Calculated properties

- SnSe, sheet, +2.25% biaxial strain in its plane: DFT (LDA) (remark: without LO-TO splitting) maximum zone-center phonon frequency (no LO-TO splitting) 205 1/cm
- Ge3S2Se in I4/mmm: DFT (LDA) (remark: without LO-TO splitting) maximum zone-center phonon frequency (no LO-TO splitting) 197 1/cm
- monoclinic CuGaSSe in No. 9, +0.75% biaxial strain in the (001) plane: DFT-PBE (remark: without LO-TO splitting) maximum zone-center phonon frequency (no LO-TO splitting) 313 1/cm
- orthorhombic CuBiPCl in No. 31: PW91 (remark: without LO-TO splitting) maximum zone-center phonon frequency (no LO-TO splitting) 349 1/cm